compound  theory  calculated excess of the least direct gap over the band gap by DD-RSH-CAM [eV]
wurtzite-derived Zn$_{2}$PN$_{3}$  DD-RSH-CAM with spin-orbit coupling  0.87